Simulation summary

Task: estimate the r²SCAN result for Cd3SbI3 (space group Pm).
Answer: E_form -0.61 eV per atom

Task: estimate the MACE-MPA-0 (machine-learned potential) result for Pt5PbP (space group P4/mmm).
Answer: E_form -0.27 eV per atom

Q: What does PET-OMAD-S (machine-learned potential) give for WCd6 (space group Fm-3m)?
A: The E_form is 0.26 eV per atom.

Q: What does LDA give for TaMn2B (space group Cmcm) (remark: doubtful: it includes the strain energy of another functional's geometry)?
A: The E_form is -0.50 eV per atom.

Q: What does r²SCAN give for ZrPt5Cu2 (space group I4/mmm)?
A: The E_form is -0.63 eV per atom.

Task: estimate the r2SCAN-L result for SnZr2Te3Se3 (space group P3m1) (remark: doubtful: it includes the strain energy of another functional's geometry).
Answer: E_form -0.91 eV per atom

Task: estimate the MACE-MPA-0 (machine-learned potential) result for Na2TaNbO6 (space group R3).
Answer: E_form -2.70 eV per atom

Task: estimate the rMS-RPBEl result for Ca4As2HBr (space group R-3m).
Answer: E_form -1.17 eV per atom

Q: What does N12 give for SnSi3Se8 (space group C2)?
A: The E_form is -0.40 eV per atom.

Q: What does PET-MAD-S 1.6 (machine-learned potential) give for NbInF3 (space group Pm-3m)?
A: The E_form is -1.89 eV per atom.

Q: What does SevenNet-0 (machine-learned potential) give for MnFeIr2Co2In2 (space group I222)?
A: The E_form is 0.00 eV per atom.

Q: What does LDA give for Ti2CoAl4 (space group Cm) (remark: doubtful: it includes the strain energy of another functional's geometry)?
A: The E_form is -0.33 eV per atom.

Task: estimate the rev-vdW-DF2 result for Zn2CrS4 (space group I-42m).
Answer: E_form -0.59 eV per atom

Task: estimate the GGA-PBEsol result for Sc8Sn4TeSe3 (space group R-3m).
Answer: E_form -1.07 eV per atom

Q: What does r²SCAN give for RuWO5 (space group C2/c)?
A: The E_form is -1.57 eV per atom.

Task: estimate the r²SCAN result for MgSn2HgTe4 (space group P2/m).
Answer: E_form -0.37 eV per atom